Simulation summary

Ga2O3 in the amorphous phase, O atom (bonded to 3 Ga; 3.15 Å from the defect) (the higher in coupling of 2 such) at an O vacancy holding two H (charge +2; as one H on metal and a hydroxyl; the missing O was bonded to 3 Ga; nearest metals Ga at 1.7 Å, Ga at 2.1 Å, Ga at 2.9 Å, Ga at 3.3 Å and Ga at 3.4 Å)
functional: DFT-r2SCAN
remark: such values missed their lab check; a learned potential made the glass
quadrupole coupling C_Q of ¹⁷O: 5.85 MHz
field-gradient asymmetry η: 0.17

a-InGaZnO (In:Ga:Zn = 1:2:1), O atom (bonded to 2 In, 1 Ga and 1 Zn at 2.12 to 2.22 Å), defect-free quenched configuration #6
functional: DFT-r2SCAN
remark: such values missed their lab check; a learned potential made the glass
quadrupole coupling C_Q of ¹⁷O: 4.37 MHz
field-gradient asymmetry η: 0.11

amorphous In-Zn oxide (In:Zn = 2:1), O atom (neighbours In at 2.10 Å (which has 5 O), In at 2.15 Å (3 O), In at 2.20 Å (6 O); 3.15 Å from the defect) at an O vacancy (charge 0; the missing O was bonded to 3 In; nearest metals In at 1.6 Å, In at 2.0 Å, In at 2.4 Å, Zn at 3.1 Å and In at 3.5 Å)
functional: LAK on r2SCAN geometries
remark: such values missed their lab check; a learned potential made the glass
quadrupole coupling C_Q of ¹⁷O: 5.02 MHz
field-gradient asymmetry η: 0.59

amorphous gallium zinc oxide with an atomic Ga:Zn ratio of 1:2, O atom (bonded to 2 Ga and 2 Zn at 1.89 to 2.27 Å), defect-free quenched configuration #3
functional: HSE06 on r2SCAN geometries
remark: such values missed their lab check; a learned potential made the glass
quadrupole coupling C_Q of ¹⁷O: -2.80 MHz

a-InGaZnO (In:Ga:Zn = 2:1:3), O atom (bonded to 1 In, 1 Ga and 2 Zn; 2.84 Å from the defect) at an O vacancy holding one H (charge -1; as H on metal; the missing O was bonded to 2 In and 2 Zn; nearest metals In at 1.4 Å, In at 2.3 Å, Zn at 2.4 Å, Zn at 3.1 Å and Zn at 3.1 Å)
functional: DFT-r2SCAN
remark: such values missed their lab check; a learned potential made the glass; it may ionize in a larger cell; metals trap two of the electrons, and in HSE06 such forms are almost never as stable as charge +1; the sign means little, as η is near 1
quadrupole coupling C_Q of ¹⁷O: -2.33 MHz
field-gradient asymmetry η: 0.92

amorphous indium gallium oxide with an atomic In:Ga ratio of 1:5, O atom (bonded to 2 In and 1 Ga at 1.80 to 2.15 Å), defect-free quenched configuration #3
functional: HSE06 on r2SCAN geometries
remark: such values missed their lab check; a learned potential made the glass
quadrupole coupling C_Q of ¹⁷O: 5.31 MHz

amorphous indium gallium oxide with an atomic In:Ga ratio of 1:2, O atom (bonded to 2 In and 1 Ga; 3.97 Å from the defect) at an O vacancy holding one H (charge -1; as H on metal; the missing O was bonded to 2 In and 2 Ga; nearest metals In at 1.8 Å, Ga at 2.0 Å, In at 2.1 Å, Ga at 2.5 Å and Ga at 3.7 Å)
functional: LAK on r2SCAN geometries
remark: such values missed their lab check; a learned potential made the glass; metals trap two of the electrons, and in HSE06 such forms are almost never as stable as charge +1
quadrupole coupling C_Q of ¹⁷O: 3.96 MHz

amorphous In-Ga oxide (In:Ga = 1:1), O atom (bonded to 2 In and 2 Ga; 2.86 Å from the defect) at interstitial H (charge -1; as H on metal; nearest metals In at 1.8 Å, In at 2.1 Å, Ga at 2.7 Å, In at 3.2 Å and Ga at 3.4 Å)
functional: DFT-r2SCAN
remark: such values missed their lab check; a learned potential made the glass; usually not the lowest form at this charge; includes a lasting rearrangement of the glass; the sign means little, as η is near 1
quadrupole coupling C_Q of ¹⁷O: 2.02 MHz
field-gradient asymmetry η: 0.95

In2O3 in the amorphous phase, O atom (bonded to 4 In; 3.20 Å from the defect) at an O vacancy holding two H (charge +2; as one H on metal and a hydroxyl; the missing O was bonded to 4 In; nearest metals In at 2.1 Å, In at 2.1 Å, In at 2.4 Å, In at 2.6 Å and In at 3.5 Å)
functional: LAK on r2SCAN geometries
remark: such values missed their lab check; a learned potential made the glass
quadrupole coupling C_Q of ¹⁷O: -2.32 MHz

a-InGaZnO (In:Ga:Zn = 1:4:1), O atom (bonded to 3 Ga; 3.34 Å from the defect) at an O vacancy holding one H (charge +1; as H on metal; the missing O was bonded to 1 In, 1 Ga and 1 Zn; nearest metals Ga at 1.9 Å, In at 2.2 Å, Zn at 2.2 Å, Ga at 3.4 Å and Ga at 3.6 Å)
functional: DFT-r2SCAN
remark: such values missed their lab check; a learned potential made the glass
quadrupole coupling C_Q of ¹⁷O: 4.37 MHz
field-gradient asymmetry η: 0.55

amorphous indium zinc oxide with an atomic In:Zn ratio of 1:5, O atom (bonded to 4 Zn at 1.91 to 2.03 Å), defect-free quenched configuration #3
functional: HSE06 on r2SCAN geometries
remark: such values missed their lab check; a learned potential made the glass
quadrupole coupling C_Q of ¹⁷O: -2.69 MHz

amorphous indium gallium oxide with an atomic In:Ga ratio of 2:1, O atom (bonded to 2 In and 1 Ga; 3.92 Å from the defect) at an O vacancy holding one H (charge +1; as H on metal; the missing O was bonded to 4 In; nearest metals In at 2.1 Å, In at 2.1 Å, In at 2.4 Å, In at 2.5 Å and Ga at 3.4 Å)
functional: HSE06 on r2SCAN geometries
remark: such values missed their lab check; a learned potential made the glass
quadrupole coupling C_Q of ¹⁷O: 5.68 MHz

amorphous In-Ga-Zn oxide (In:Ga:Zn = 3:2:1), O atom (bonded to 2 Ga; 2.87 Å from the defect) at an O vacancy holding one H (charge -1; as H on metal; the missing O was bonded to 2 In, 1 Ga and 1 Zn; nearest metals Ga at 2.1 Å, In at 2.1 Å, Zn at 2.5 Å, In at 2.5 Å and In at 3.6 Å)
functional: HSE06 on r2SCAN geometries
remark: such values missed their lab check; a learned potential made the glass; metals trap two of the electrons, and in HSE06 such forms are almost never as stable as charge +1; includes a lasting rearrangement of the glass
quadrupole coupling C_Q of ¹⁷O: 4.85 MHz

InGaZnO4 in the amorphous phase, O atom (bonded to 1 In, 1 Ga and 2 Zn; to 1 In, 1 Ga and 1 Zn without the defect; 3.24 Å from the defect) at an O vacancy with one H 2.1 Å away (charge -1; as H on metal; the missing O was bonded to 1 Ga and 2 Zn; the metals nearest to the vacant site are Zn at 1.4 Å, Ga at 1.6 Å, Zn at 2.8 Å, Zn at 3.4 Å and Zn at 3.6 Å)
functional: DFT-r2SCAN
remark: such values missed their lab check; a learned potential made the glass; metals trap two of the electrons, and in HSE06 such forms are almost never as stable as charge +1
quadrupole coupling C_Q of ¹⁷O: -2.51 MHz
field-gradient asymmetry η: 0.52

amorphous gallium zinc oxide with an atomic Ga:Zn ratio of 1:5, O atom (of a hydroxyl; neighbours Zn at 2.06 Å (which has 5 O), Zn at 2.07 Å (4 O), Zn at 2.10 Å (3 O); H at 0.970 Å; 0.97 Å from the defect) at interstitial H (charge -1; as a hydroxyl; nearest metals Zn at 2.3 Å, Zn at 2.3 Å, Zn at 2.4 Å, Zn at 2.4 Å and Zn at 2.5 Å)
functional: HSE06 on r2SCAN geometries
remark: such values missed their lab check; a learned potential made the glass; it may ionize in a larger cell; metals trap two of the electrons, and in HSE06 such forms are almost never as stable as charge +1; includes a lasting rearrangement of the glass
quadrupole coupling C_Q of ¹⁷O: -5.42 MHz
field-gradient asymmetry η: 0.65

amorphous indium zinc oxide with an atomic In:Zn ratio of 5:1, O atom (bonded to 4 In; 3.95 Å from the defect) at an O vacancy (charge +2; the missing O was bonded to 4 In; nearest metals In at 2.4 Å, In at 2.4 Å, In at 2.6 Å, In at 2.7 Å and In at 3.6 Å)
functional: HSE06 on r2SCAN geometries
remark: such values missed their lab check; a learned potential made the glass
quadrupole coupling C_Q of ¹⁷O: 2.69 MHz

amorphous In-Zn oxide (In:Zn = 1:2), O atom (bonded to 2 In and 2 Zn; 3.11 Å from the defect) at an O vacancy (charge +2; the missing O was bonded to 2 In and 1 Zn; nearest metals In at 2.1 Å, Zn at 2.2 Å, In at 2.3 Å, Zn at 2.6 Å and Zn at 3.2 Å)
functional: HSE06 on r2SCAN geometries
remark: such values missed their lab check; a learned potential made the glass
quadrupole coupling C_Q of ¹⁷O: -3.40 MHz

a-InGaZnO (In:Ga:Zn = 2:1:2), O atom (bonded to 1 In, 2 Ga and 1 Zn; 2.65 Å from the defect) at an O vacancy holding one H (charge +1; as H on metal; the missing O was bonded to 2 In and 1 Zn; nearest metals In at 2.1 Å, Zn at 2.5 Å, Zn at 2.6 Å, In at 2.7 Å and Zn at 3.2 Å)
functional: HSE06 on r2SCAN geometries
remark: such values missed their lab check; a learned potential made the glass
quadrupole coupling C_Q of ¹⁷O: 2.22 MHz

a-InGaZnO (In:Ga:Zn = 1:1:2), O atom (bonded to 1 In and 3 Zn; 3.57 Å from the defect) at an O vacancy with one H 2.4 Å away (charge -1; as H on metal; the missing O was bonded to 1 In, 1 Ga and 2 Zn; the metals nearest to the vacant site are Zn at 1.5 Å, Zn at 1.6 Å, In at 2.0 Å, Ga at 3.0 Å and Ga at 3.6 Å)
functional: HSE06 on r2SCAN geometries
remark: such values missed their lab check; a learned potential made the glass; it may ionize in a larger cell; metals trap two of the electrons, and in HSE06 such forms are almost never as stable as charge +1; includes a lasting rearrangement of the glass
quadrupole coupling C_Q of ¹⁷O: -1.48 MHz

a-InGaZnO (In:Ga:Zn = 3:1:1), O atom (neighbours In at 2.12 Å (which has 4 O), In at 2.13 Å (4 O), In at 2.28 Å (6 O), In at 2.40 Å (6 O); 2.31 Å from the defect) at an O vacancy (charge +2; the missing O was bonded to 2 In and 2 Zn; nearest metals Zn at 2.1 Å, In at 2.2 Å, In at 2.4 Å, Zn at 3.1 Å and In at 3.8 Å)
functional: HSE06 on r2SCAN geometries
remark: such values missed their lab check; a learned potential made the glass
quadrupole coupling C_Q of ¹⁷O: 2.83 MHz
field-gradient asymmetry η: 0.20

amorphous gallium zinc oxide with an atomic Ga:Zn ratio of 2:1, O atom (bonded to 2 Ga and 1 Zn; 3.24 Å from the defect) at interstitial H (charge +1; as a hydroxyl; nearest metals Ga at 2.4 Å, Zn at 2.5 Å, Zn at 2.6 Å, Ga at 2.8 Å and Ga at 3.1 Å)
functional: LAK on r2SCAN geometries
remark: such values missed their lab check; a learned potential made the glass
quadrupole coupling C_Q of ¹⁷O: 4.67 MHz

a-InGaZnO (In:Ga:Zn = 5:1:6), O atom (bonded to 1 In and 3 Zn; 3.09 Å from the defect) at an O vacancy (charge 0; the missing O was bonded to 1 In, 1 Ga and 2 Zn; nearest metals Ga at 1.4 Å, Zn at 1.6 Å, Zn at 1.7 Å, In at 2.7 Å and Zn at 3.3 Å)
functional: LAK on r2SCAN geometries
remark: such values missed their lab check; a learned potential made the glass
quadrupole coupling C_Q of ¹⁷O: -1.82 MHz

amorphous gallium zinc oxide with an atomic Ga:Zn ratio of 5:1, O atom (of a hydroxyl; neighbours Ga at 2.01 Å (which has 4 O), Ga at 2.01 Å (3 O); H at 0.970 Å; 0.97 Å from the defect) at interstitial H (charge -1; as a hydroxyl; nearest metals Ga at 2.4 Å, Ga at 2.5 Å, Ga at 2.6 Å, Ga at 3.1 Å and Ga at 3.2 Å)
functional: HSE06 on r2SCAN geometries
remark: such values missed their lab check; a learned potential made the glass; metals trap two of the electrons; includes a lasting rearrangement of the glass
quadrupole coupling C_Q of ¹⁷O: -6.77 MHz
field-gradient asymmetry η: 0.44

a-InGaZnO (In:Ga:Zn = 1:3:6), O atom (bonded to 2 Ga and 1 Zn at 1.83 to 1.96 Å), defect-free quenched configuration #6
functional: DFT-r2SCAN
remark: such values missed their lab check; a learned potential made the glass
quadrupole coupling C_Q of ¹⁷O: 5.12 MHz
field-gradient asymmetry η: 0.51